Computed values

formula & space group & functional & result \\
\hline
Ac(SeO3)Cl & Pnma & DFT-r2SCAN & energy above the convex hull 29 meV atom⁻¹; cohesive energy per atom 4.88 eV per atom; theoretical density 4.74 g cm⁻³; E$_{form}$ (SOC) -2.229 eV per atom \\
ordered CaPd$_{2}$As$_{1.5}$P$_{0.5}$ & P$\bar{4}$m2, no. 115 & DFT-r2SCAN & position of the reflectivity dip 430 nm; reflectivity at the dip 27 % \\
MgNi$_{2}$O$_{4}$ & C2/m, no. 12 & r²SCAN+U & bulk modulus B 181 GPa \\
Ni$_{2}$Ir & Pnma, no. 62 & DFT-r2SCAN & Ni–Ir nearest-neighbor distance 2.52 Å \\
Ag$_{5}$Ga$_{2}$Sn & Immm, no. 71 & DFT-r2SCAN & Ag–Ga nearest-neighbor distance 2.67 Å; nearest-neighbour spacing d(Sn–Sn) 3.05 Å \\
Y$_{5}$Ru$_{2}$ & C2/c, no. 15 & DFT-r2SCAN & ρλ figure of merit along the worst transport axis 42.3 ×10⁻¹⁶ Ω m² \\
In$_{7}$Sn & Fm$\bar{3}$m, no. 225 & DFT-r2SCAN & mean Bader effective charge Q$_{B}$ of In 0.02 e; mean Bader effective charge Q$_{B}$ of Sn -0.16 e \\
Sr$_{5}$P$_{3}$ & C2/m, no. 12 & r²SCAN+rVV10 & computed bandgap energy 0.00 eV \\